TiSi2 (Cmcm, no. 63), Cd diffusion by exchange with a vacancy, on Si's site, paired with a vacancy of Si, axes a < c < b by r²SCAN => Bader atomic charge of cadmium in the transition-state configuration -0.16 e, magnetic moment of Cd at the transition state 0 μB, defect relaxation volume in the saddle-point configuration 3.5 Å^3, d_min(Cd-Si) at the TS 2.56 Å, d_min(Cd-Ti) at the TS 2.75 Å
amorphous In-Zn oxide (In:Zn = 2:1), O atom (bonded to 3 In and 1 Zn; 2.94 Å from the defect) at an O vacancy holding one H (charge +1; as H on metal; the missing O was bonded to 3 In and 1 Zn; nearest metals In at 2.1 Å, In at 2.2 Å, In at 2.5 Å, Zn at 2.7 Å and In at 3.6 Å) by LAK on r2SCAN geometries (remark: such values missed their lab check; a learned potential made the glass; includes a lasting rearrangement of the glass) => NQCC C_Q for ¹⁷O 1.44 MHz